r2SCAN meta-GGA gives monoclinic strontium metagermanate (space group C2/c, no. 15) (temperature: 600 K) an a-axis phonon thermal conductivity κph of 1.2 W/(m K), a lattice contribution to the b-axis thermal conductivity of 1.1 W/(m K) and a c-axis lattice thermal conductivity of 1.6 W/(m K).

r2SCAN meta-GGA gives orthorhombic ordered Ga0.2Al0.8P (space group Imm2, no. 44) (temperature: 300 K) a lattice component of thermal conductivity (κl) of 44 W/(m K), a lattice contribution to thermal conductivity in the isotopically pure limit of 45 W/(m K), a lattice thermal conductivity of a polycrystal with 100 nm grains of 15 W/(m K), a phonon thermal diffusivity of 26 mm²/s, a CV of 1.68 MJ/(m³ K) and an anharmonic phonon line width in % of frequency (heat-capacity-weighted average) of 0.35.